DFT results

compound, system, functional, remark, result
reaction SiHCl₃* → SiHCl₂* + Cl* on Si-terminated CoSi₂(111) precovered with 1.3 iPr-amd per nm², "1.49 nm² cell, iPr-amd: N,N'-diisopropylacetamidinate", r²SCAN+rVV10//rev-vdW-DF2, not checked against measurements, reaction energy (each species adsorbed separately) -1.27 eV
"hydroxylated α-Al2O3(0001), with 15.3 bridging OH per nm²", "reaction O-H* + WCl6 → O-WCl5* + HCl (first ligand exchange), 1.37 nm² cell", rev-vdW-DF2//r²SCAN+rVV10, not checked against measurements; other bonds change too, "reaction energy (from the separated reactants to the separated products) -0.74 eV; reaction energy (from the separated reactants to the adsorbed products, before desorption) -1.23 eV; desorption energy of the gaseous product 0.50 eV"
β-Si3N4(0001) with 6.0 NH2 and 6.0 NH per nm², "etch step (*N)2(*NH)TiF + HCl(g) → (*N)2TiClF···*NH2 (HCl adding across the Ti-N back bond (to *NH); Ti in place of the reacting Si atom), 1.50 nm² cell", RPBE//r²SCAN+rVV10, not checked against measurements, reaction energy (from the separated reactants to the product) -0.15 eV
"H-covered Si(001)-(2×1) with rebonded SB step edges, apart from the reacting sites", "reaction Cl* + H* → HCl(g) (recombinative desorption) at two neighbouring rebonded atoms at a step's foot (Si-Cl and Si-H), 4.73 nm² surface cell", rev-vdW-DF2//r²SCAN+rVV10, not checked against measurements, reaction energy (to the separated products) 3.11 eV